According to revTPSS, SnPd5 (Pmmn, no. 59) (remark: doubtful: it includes the strain energy of another functional's geometry) has a heat of formation of -0.42 eV per atom.